First-principles data

crystal, symmetry, case, theory, remark, result
amorphous In-Ga oxide (In:Ga = 1:2), -, "Ga atom (bonded to 4 O; 3.18 Å from the defect) at an O vacancy holding one H (charge -1; as H on metal; the missing O was bonded to 1 In and 2 Ga; nearest metals Ga at 1.6 Å, In at 1.7 Å, Ga at 2.1 Å, Ga at 3.2 Å and Ga at 3.8 Å)", HSE06 on r2SCAN geometries, "such values missed their lab check; a learned potential made the glass; metals trap two of the electrons, and in HSE06 such forms are almost never as stable as charge +1", ⁷¹Ga quadrupole coupling constant (C_Q) -12.7 MHz
bulk PbF2, Fm-3m, etch reaction PbF2(s) + HI(g) → PbFI(g) + HF(g), rev-vdW-DF2//r2SCAN+rVV10, only r2SCAN+rVV10 has a lab check's verdict, "overall reaction energy, normalized per atom removed 1.68 eV"
an O vacancy holding one H in amorphous Sn-Zn oxide (Sn:Zn = 1:2), -, "mean over sites, Fermi level at the conduction band minimum, against ½O2 and ½H2", r²SCAN, "a learned potential made the glass; not checked against measurements; some of its traps are shallow in r2SCAN, and may ionise in a larger cell", "E_form, charge state -1 4.55 eV"
reaction Rh(cod)(Cp)* + O* → Rh(cyclo[CCHCHCHCH])(cod)* + OH* on Rh(100), -, "cod: 1,5-cyclooctadiene", harmonic transition-state theory on RPBE//rev-vdW-DF2, "an adsorbate's ring lies on the surface, and has nearly left its metal", "log10(k_rev/s⁻¹) at 300 °C, per site at unit coverages -5.4"
"octafluorocyclobutane adsorbed on hydroxylated bixbyite Y2O3(111), with 3.1 bridging OH per nm²", -, "non-dissociative adsorption, θ = 0.52 nm⁻²", r2SCAN+rVV10, not checked against measurements, adsorption energy E_ads (negative = exothermic) -0.59 eV
HfSiO4, I41/amd, "Bi on Hf's site, net spin 1 μB at charge 0 and 0 μB at charge -1", r²SCAN, "such barriers missed their lab check, and real ones can be far lower", "classical barrier to hole trapping by the defect in charge state -1, from configuration-coordinate curves 0.15 eV; Marcus barrier for hole capture in charge state -1 0.10 eV"
the reaction N2H4* → 2 NH2* on Ru(0001) precovered with 1.9 chd per nm², -, "1.59 nm² cell, chd: 1,3-cyclohexadiene", harmonic transition-state theory on optB88-vdW//rev-vdW-DF2, the same calculation in rev-vdW-DF2 missed its lab check on clean surfaces' barriers; any barrier to entering the layer is left out, "log10 of the reactive sticking probability at 300 °C, assuming no blocking by the layer 0.0"
h-boron nitride, "P63/mmc, hexagonal", "Al_B-Al_B, at the measured lattice, charge +1, spin 1/2, about C2 symmetry, nucleus: Al with 4 N at 1.75 to 2.02 Å, part of the defect, 1.8 Å from the atom with the most spin, mean of 2 alike", PBEsol on HSE06 geometries, -, ²⁷Al quadrupolar coupling constant -12.1 MHz; spin density integrated over the atom's Voronoi cell 0.004 electrons
fully strained Al0.25Ga0.75As on (001) GaAs, -, As atom (bonded to 1 Al at 2.43 Å and 3 Ga at 2.45 to 2.46 Å; 4.0 Å from the defect's centre; 4.9 Å into the Al0.25Ga0.75As from the interface) at Ga on As's site (charge 0; spin moment 2 μB; 4.9 Å into the Al0.25Ga0.75As from the interface) in a stack, r2SCAN ΔSCF on HSE06 geometries, atoms' shifts narrowly missed their lab check; one small model of the interface; the alloy is an ordered stand-in; the mean of any spin-split line; includes this model's interface dipole, As 3d binding energy shift referenced to the average in the interior of defect-free GaAs -0.21 eV
AlN (aluminium nitride), -, "Si_Al-Be_Al, charge +1, spin 1/2, about Cs symmetry, nucleus: Al with 4 N at 1.87 to 1.90 Å, 1.89 Å from the atom with the most spin, mean of 2 alike", PBEsol on HSE06 geometries, the isotropic part lacks core polarization, ²⁷Al isotropic hyperfine coupling constant -21.4 MHz; ²⁷Al anisotropic hyperfine constant b (A∥ = a + 2b) 0.72 MHz
single Mn atom adsorbed on the Cu(110) surface at a biaxial tensile strain of 1.5%, -, -, transition-state theory on r2SCAN+rVV10, not checked against measurements, hopping rate per path in the second easiest direction at 25 °C 1.4e-06 s⁻¹; hopping rate per path in the second easiest direction at 100 °C 0.0071 s⁻¹; hopping rate per path in the second easiest direction at 250 °C 110 s⁻¹; hopping rate per path in the second easiest direction at 400 °C 25000 s⁻¹
"SiBr4 + H2O2 → SiBr3OOH + HBr TS (protolysis, gas phase)", -, on the singlet potential energy surface, ωB97X-D3(BJ), -, length of the breaking Si–Br bond 2.77 Å; MBO of the breaking Si–Br bond 0.50; length of the breaking H–O bond 1.12 Å; MBO of the breaking H–O bond 0.55; bond-forming Si···O distance 1.80 Å; Mayer's bond order for the nascent silicon-oxygen bond 0.90
reaction Al(Me-amd)(C2H5)* → Al(Me-amd)* + C2H5* on Al-terminated Ni2Al3(10-11), -, "Me-amd: N,N'-dimethylacetamidinate", optB88-vdW//rev-vdW-DF2, this method puts whole depositions too far uphill, reaction energy at infinite separation of the adsorbed species 0.19 eV
alpha-Al2O3, R-3c, "Ca on Al's site next to N on O's site, charge +1, spin 1/2, about C1 symmetry, nucleus: Ca with 5 O at 2.09 to 2.50 Å and 1 N at 2.40 Å, part of the defect, 2.4 Å from the atom with the most spin", PBEsol on HSE06 geometries, this charge is never the stable one, ⁴³Ca nuclear quadrupole coupling constant -5.90 MHz; spin density integrated over the atom's Voronoi cell 0.001 electrons
rutile germanium(IV) oxide, -, "Pt_Ge defect, charge +1, spin 1/2, about D2h symmetry, nucleus: Ge with 6 O at 1.87 to 1.93 Å, 3.47 Å from the atom with the most spin, mean of 4 alike", HSE06, -, C_Q(⁷³Ge) 18.8 MHz; asymmetry parameter of the electric-field-gradient (EFG) tensor 0.78; spin density integrated over the atom's Voronoi cell -0.001 electrons; integrated p spin density inside the atomic PAW sphere -0.001 electrons
gaseous Ta(CH2SiMe3)Cl4, -, name: tetrachloro(trimethylsilylmethyl)tantalum, r2SCAN-D4//ωB97X-D3(BJ), not checked against measurements; the ion is at best metastable, adiabatic ionization energy (AIE) 8.78 eV
Si3H8(ads) → SiH3SiH2(ads) + SiH3(ads) on Si-terminated TiSi2(111) (C54 phase) precovered with 3.7×10¹⁴ N(CH3)2 per cm², -, cell cross-section 1.36 nm^2, rev-vdW-DF2, "this method missed its lab check on clean surfaces' barriers; an adsorbed state may be short-lived; it may split as it lands; the layer rearranges into a higher form than its reference, and a lower one may exist; a lower path, on which other bonds change too, may exist", "E_TS − E_IS, with the adsorbed reactant as initial state 1.29 eV"
W2N (ditungsten nitride), "I41/amd, tetragonal", "free-standing (101) slab, 1.13 nm thick,, T = 300 K, J ∥ [010], thickness 18 atomic layers, W outermost on both faces, cuts 0.94 Å above the N/W layer beneath", PBEsol on rescaled r2SCAN geometries, not checked against measurements; functionals differ widely on its moments, width-normalized ballistic conductance 7.09 G₀/nm; Sharvin conductance per unit area 0.488 ×10¹⁵ S/m²; (G_bal/A)/(G_bal/A)_bulk 0.532; σ/σ_bulk in the constant relaxation time approximation with τ = τ_bulk 0.274
HfZrO4, Pc, "Al on Zr's site next to C on O's site, polar orthorhombic phase, Hf and Zr in alternate (001) planes, charge 0, spin 1/2, on the O site with 1 Hf and 2 Zr at a mean 2.11 Å, about C1 symmetry, nucleus: C with 1 O at 1.48 Å, 1 Al at 1.94 Å and 1 Hf at 2.31 Å, part of the defect and with the most spin", HSE06, -, smallest-magnitude principal value of the ¹³C hyperfine tensor 12.9 MHz; A(¹³C) principal value (second largest in magnitude) 18.1 MHz; largest-magnitude principal value of the ¹³C hyperfine tensor 219 MHz; core-polarization contribution to the ¹³C isotropic hyperfine coupling constant -77.6 MHz
cubic zinc monosulfide, -, "N_S defect, charge state -1", r²SCAN, "such values missed their lab check, which had only other elements", "ΔE_B(Zn 2p) relative to the perfect crystal (initial state, mean of 4 atoms 2.0 Å from the defect centre) -0.94 eV; ΔE_B(S 2p) relative to the perfect crystal (initial state, mean of 11 atoms 3.7 Å from the defect centre) -0.46 eV"
aqueous-phase oxidation by H2O2 of the Si-H bond in silicon modeled as a Si(SiH3)2(OH)-H cluster, -, "extra explicit H2O: 3, etchant: 1 mol/L, reaction type: multistep oxidation", LC-ωPBE-D3(BJ)/SMD//B3LYP-D4, this method missed its lab check; the change with temperature is unreliable, log10 of the pseudo-first-order Eyring rate constant per bond in s⁻¹ at 80 °C and 1 mol/L etchant -10.4
amorphous indium gallium zinc oxide with an atomic ratio of In:Ga:Zn = 1:1:4, -, "Ga atom (with a share of the trapped electrons; neighbours O at 1.91, 1.91 and 1.93 Å; nearest metal Zn at 2.56 Å; 1.54 Å from the defect) at an O vacancy (charge 0; the missing O was bonded to 1 Ga and 2 Zn; nearest metals Ga at 1.5 Å, Zn at 1.7 Å, Zn at 2.2 Å, Zn at 3.1 Å and Zn at 3.2 Å)", r²SCAN, a learned potential made the glass, "change in atomic-sphere s occupancy Δn_s (same atom, with the defect minus without) 0.10"
formation of [Hg(C2H3N3)2(H2O)3]²⁺ from [Hg(C2H3N3)(H2O)5]²⁺ and C2H3N3 with release of 2 H2O in aqueous solution, -, "ligand, in any protonation state: 1,2,4-triazole", PBE0-D3(BJ)/SMD//B3LYP-D4 with 12 explicit outer waters, the same calculation in ωB97M-V/SMD missed its lab check; the method's mean absolute error on like measurements is 3.3 log units, lg K for complex formation at 25 °C 5.6
the reaction Ru(chd)(CO)3(g) + Al(C2H5)3(g) → RuAl(s) + chd(g) + 3 C2H4(g) + 3 CO(g) + 3/2 H2(g), -, "chd: 1,3-cyclohexadiene", optB88-vdW//rev-vdW-DF2, "this method missed its lab check, putting depositions too far uphill", E_elec(products) − E_elec(reactants) 4.15 eV; Gibbs free energy of reaction at 200 °C and 1 bar partial pressure of each gas -0.68 eV; Gibbs free energy of reaction at 300 °C and 1 bar partial pressure of each gas -1.56 eV; Gibbs free energy of reaction at 400 °C and 1 bar partial pressure of each gas -2.42 eV
sinoite (disilicon dinitride oxide), -, "Al_Si-Al_Si, charge state 0, C1 symmetry", RPBE at r2SCAN's lattice, -, Al-O bond distance at the defect site 1.712 Å
PH3/InAs(110) adsorption system with a bare substrate, -, "non-dissociative adsorption, θ = 0.64 nm⁻²", r2SCAN+rVV10, this method missed its lab check, adsorption energy E_ads (negative = exothermic) -0.70 eV
SiBrCl2 on Si-terminated ZrSi2(021) (cell axes c < a < b), -, -, rev-vdW-DF2, -, q_Bader(ads) -0.48 e; adsorption-induced work function shift Δφ for a surface area of 0.92 nm² per adsorbate -0.02 eV; wavenumber of the stiffest harmonic adsorbate mode 528 cm-1
reaction Al(N(CH3)2)(EtCp)* → Al(EtCp)* + N(CH3)2* on Al-terminated NiAl(100), -, -, RPBE//rev-vdW-DF2, "this method puts whole depositions too far uphill; an adsorbate's ring lies on the surface, and has nearly left its metal", reaction energy at infinite separation of the adsorbed species 0.03 eV
fully dehydroxylated α-quartz SiO2(0001) surface terminated by siloxane bridges, -, "reaction WF6 → WF5* + F* (dissociative adsorption), slab area 1.44 nm² per cell", r2SCAN+rVV10, charges from the smooth valence density, net charge on the reacting Si atom from Bader analysis of the transition state 3.24 e; net charge on the reacting O atom from Bader analysis of the transition state -1.38 e; net charge on the reacting W atom from Bader analysis of the transition state 3.40 e; net charge on the reacting F atom from Bader analysis of the transition state -0.84 e
(2×2) reconstruction of clean GaAs(111)A, -, "reaction Ga(CH3)3(g) → Ga(CH3)2* + CH3* (dissociative adsorption; Ga(CH3)2 goes to the As atom and CH3 to the Ga atom) at two bonded surface atoms (bare Ga and bare As), periodic surface cell, 1.66 nm²", HSE06-D3(BJ)//r2SCAN+rVV10, not checked against measurements, adsorption energy before reaction (negative if bound) -0.81 eV; reaction energy relative to the separated reactants -1.41 eV
MgO (magnesium monoxide), -, "H_i-Ga_Mg, charge +1, spin 1/2, about C4v symmetry, nucleus: H with 1 O at 1.03 Å and 1 Ga at 1.70 Å, part of the defect and with the most spin", r2SCAN on HSE06 geometries, this charge is never the stable one, ¹H Fermi contact coupling 71.4 MHz; axial component b of the ¹H hyperfine tensor (with A∥ = a + 2b) 43.4 MHz; spin density integrated over the atom's Voronoi cell 0.256 electrons
hexagonal lanthanum sesquioxide, -, "V_La-Ca_La, in the lowest-energy configuration along its migration path", PBEsol, the pair may not be bound; a rival form or path lies close; not checked against measurements, "lowest diagonal component of the elastic dipole tensor in its principal axes, for charge state -4 and a Fermi level at the valence band edge (positive if it swells the crystal) 4.9 eV; intermediate principal value of the force dipole tensor (elastic dipole, positive for dilation of the crystal) in the -4 charge state, E_F at the valence band top 7.9 eV; maximum eigenvalue of the elastic dipole tensor P_ij for q = -4 and E_F = E_VBM (positive = expansive) 8.3 eV"